Computed values

crystal; system; theory; remark; result
CH3NC(CH3)NC adsorbed on Rh(111); -; optB88-vdW//rev-vdW-DF2; the same calculation in rev-vdW-DF2 missed its lab check; E_form (ref. CH4(g), NH3(g), H2(g)) 3.82 eV
F on O's site in amorphous InGaZnO4 (cooled at 270 K/ps); at an O site originally bonded to Ga at 1.84 Å, Zn at 2.05 Å, In at 2.14 Å, Zn at 2.18 Å, Fermi level at the conduction band minimum, against ½F2 and ½O2; HISS; "a learned potential made the glass; not checked against measurements; one site in one model"; "E_form, charge state +1 0.00 eV; E_form, charge state -1 1.10 eV"
CCHCHCHO_ads on ruthenium (10-11); -; optB88-vdW//rev-vdW-DF2; the same calculation in rev-vdW-DF2 missed its lab check; E_form (ref. CH4(g), H2O(g), H2(g)) 2.99 eV
BF_ads on molybdenum (111); -; rev-vdW-DF2; this method missed its lab check; E_form (ref. BH3(g), HF(g), H2(g)) -2.56 eV